DFT results

DFT-PBEsol run on polar orthorhombic (Pca21) HfO2 with Y on 6.25% of the cation sites and W on 3.12% of the cation sites, stress-free, one quasi-random Hf29Y2WO64 cell, uniform polarization reversal through the tetragonal structure (remark: the same calculation in r2SCAN+rVV10 missed its lab check; real films switch at far lower fields) finished: intrinsic coercive field from the maximum slope of the switching path, forward = 14.9 MV/cm, Ec,int from the path's maximum slope, backward direction = 15.7 MV/cm
DFT (r2SCAN) run on polar orthorhombic (Pca21) ZrO2 with Sc on 3.12% of the cation sites and Cl on 1.56% of the anion sites, stress-free, one quasi-random Zr31ScO63Cl cell, uniform polarization reversal through the tetragonal structure (remark: the same calculation in r2SCAN+rVV10 missed its lab check; real films switch at far lower fields) finished: intrinsic coercive field from the maximum slope of the switching path, forward = 9.1 MV/cm, Ec,int from the path's maximum slope, backward direction = 10.3 MV/cm